[LDA against the same mixture] K4RhO4 (I4/m), compare: mixture: energy in LDA above the mixture of its competing phases = -10 meV per atom
[LDA against the same mixture] Tl2PbCdSe4 (C2), compare: mixture: energy in LDA above the mixture of its competing phases = 56 meV per atom
[LDA against the same mixture] Cr5As3 (Pnma), compare: mixture: energy in LDA above the mixture of its competing phases = 94 meV per atom
[LDA against the same mixture] PaNi2B2C (I4/mmm), compare: mixture: energy in LDA above the mixture of its competing phases = -18 meV per atom
[LDA against the same mixture] Ba3Ge7S17 (P1), compare: mixture: energy in LDA above the mixture of its competing phases = 20 meV per atom
[LDA against the same mixture] ZrPtSi (Pnma), compare: mixture: energy in LDA above the mixture of its competing phases = -125 meV per atom
[LDA against the same mixture] OsGe4P4 (P1), compare: mixture: energy in LDA above the mixture of its competing phases = 47 meV per atom
[LDA against the same mixture] CaFeF5 (C2/c), compare: mixture: energy in LDA above the mixture of its competing phases = 45 meV per atom
[LDA against the same mixture] SrCuAs (P63/mmc), compare: mixture: energy in LDA above the mixture of its competing phases = -95 meV per atom
[LDA against the same mixture] CeOs3B2 (P6/mmm), compare: mixture: energy in LDA above the mixture of its competing phases = -8 meV per atom
[LDA against the same mixture] lead molybdenum sulfide Chevrel phase, compare: mixture: energy in LDA above the mixture of its competing phases = 16 meV per atom
[LDA against the same mixture] Cs3InH6 (C2/m), compare: mixture: energy in LDA above the mixture of its competing phases = 2 meV per atom
[LDA against the same mixture] LiAl(SO4)2 (lithium aluminum sulfate) (P-4), compare: mixture: energy in LDA above the mixture of its competing phases = 87 meV per atom
[LDA against the same mixture] ZnB2O4 (zinc metaborate) (I-4), compare: mixture: energy in LDA above the mixture of its competing phases = 20 meV per atom
[LDA against the same mixture] Ba2NiTaO6 (R-3m), compare: mixture: energy in LDA above the mixture of its competing phases = 42 meV per atom
[LDA against the same mixture] Na3InThO5 (Cm), compare: mixture: energy in LDA above the mixture of its competing phases = 64 meV per atom
[LDA against the same mixture] Rb2NiMnBr6 (Fm-3m), compare: mixture: energy in LDA above the mixture of its competing phases = -9 meV per atom
[LDA against the same mixture] YTaN2 (P63/mmc), compare: mixture: energy in LDA above the mixture of its competing phases = -47 meV per atom
[LDA against the same mixture] NaCu3O4 (Pm-3n), compare: mixture: energy in LDA above the mixture of its competing phases = -20 meV per atom
[LDA against the same mixture] K2TiSiO5 (C2/m), compare: mixture: energy in LDA above the mixture of its competing phases = 70 meV per atom
[LDA against the same mixture] Li3PO2F4 (Ama2), compare: mixture: energy in LDA above the mixture of its competing phases = 85 meV per atom
[LDA against the same mixture] BaPd4Ge4 (I422), compare: mixture: energy in LDA above the mixture of its competing phases = 42 meV per atom
[LDA against the same mixture] Ra(N3)2 (radium azide) (C2/c), compare: mixture: energy in LDA above the mixture of its competing phases = -45 meV per atom
[LDA against the same mixture] LaY2Ge6 (P-4m2), compare: mixture: energy in LDA above the mixture of its competing phases = 27 meV per atom
[LDA against the same mixture relaxed again] CaMnTc2O6 (R3), compare: mixture: energy in LDA above the mixture of its competing phases = 144 meV per atom
[LDA against the same mixture] Y2BiAs (R-3m), compare: mixture: energy in LDA above the mixture of its competing phases = 23 meV per atom
[LDA against the same mixture] Co2RhSn (F-43m), compare: mixture: energy in LDA above the mixture of its competing phases = 187 meV per atom
[LDA against the same mixture] SbBO3 (Pna21), compare: mixture: energy in LDA above the mixture of its competing phases = 70 meV per atom
[LDA against the same mixture] BaZn2 (Imma), compare: mixture: energy in LDA above the mixture of its competing phases = 12 meV per atom
[LDA against the same mixture] Zr2AlN (P63/mmc), compare: mixture: energy in LDA above the mixture of its competing phases = 25 meV per atom
[LDA against the same mixture] Li4ZnF6 (C2), compare: mixture: energy in LDA above the mixture of its competing phases = 26 meV per atom
[LDA against the same mixture] Os2TiGa (Fm-3m), compare: mixture: energy in LDA above the mixture of its competing phases = 63 meV per atom